DFT results

Compound & Symmetry & Theory & Remark & ΔHf [eV/atom] \\
\hline
orthorhombic Cd₂SeTe & Pmmn & LDA & doubtful: it includes the strain energy of another functional's geometry & -0.3 \\
SrInAlTeSe3 & Aem2 & r2SCAN+D3(BJ)-ATM+SOC & doubtful: it includes the strain energy of another functional's geometry & -1.2 \\
monoclinic potassium trifluorostannate(II) & P2₁/m & LDA & - & -2.6 \\
orthorhombic Zr₃N₂O₃ & Cmcm & r2SCAN+D3(BJ)-ATM & - & -2.9 \\